Computed values

CrAl31Bi16Sb16 in C2
functional: r2SCAN+rVV10
magnetic moment: 0.00 μB/atom

TiNb3O6 in R-3
functional: fully quasi-harmonic phonons in HSE06 (with r2SCAN's k-mesh correction)
full-QHA orientation-averaged linear expansion coefficient αL at room temperature with the HSE06 hybrid functional: 4.7 ppm/°C